Computed values

r2SCAN+D3(BJ) run on ZrSn2S6 [P-31m], N substituting for S, 1 in 18 finished: substitution energy = 2.7 eV
LDA run on LiScPdSn [F4̄3m], point defect Pb_Sn, substitution level 1/8 (remark: doubtful: it includes the strain energy of another functional's geometry) finished: substitution energy = 0.7 eV
r2SCAN+SOC run on CsRb₂Au₃As₂ [R3̄m], point defect Ag_Au, substitution level 1/12 (remark: doubtful: it includes the strain energy of another functional's geometry) finished: substitution energy = 0.3 eV
HSE06 run on hexagonal yttrium indium oxide [P6₃cm], point defect Pd_In, substitution level 1/6 finished: substitution energy = 4.0 eV
SOGGA run on MgLaPd2Ga [I-4m2], Zr substituting for La, 1 in 5 (remark: doubtful: it includes the strain energy of another functional's geometry) finished: substitution energy = 1.0 eV
PBEsol run on TaNbC2 [P-3m1], Cl substituting for C (next to 4 Nb and 1 Ta), 1 in 16 (remark: doubtful) finished: substitution energy = 2.7 eV
r2SCAN-L run on L12 Au₃Cu, point defect Rh_Au, substitution level 1/24 (remark: doubtful: it includes the strain energy of another functional's geometry) finished: substitution energy = 0.1 eV
r2SCAN run on Mg₂YBiO₆ [R3], point defect Sn_Bi, substitution level 1/4 finished: substitution energy = -0.6 eV
GAM run on Zr₅Si₄ [P6₃/mcm], point defect As_Si (13-fold site), substitution level 1/16 (remark: doubtful: it includes the strain energy of another functional's geometry) finished: substitution energy = 0.1 eV
r2SCAN+D3(BJ) run on tetradymite-type Bi₂Te₂Se [R3̄m], point defect Si_Bi, substitution level 1/14 finished: substitution energy = 1.5 eV
PBEsol run on SrMg₂H₆ [P4/mmm], point defect Sb_Mg, substitution level 1/8 finished: substitution energy = 3.4 eV
r2SCAN run on FeSi-type ruthenium monosilicide [P2₁3], point defect Ni_Si, substitution level 1/16 finished: substitution energy = 2.2 eV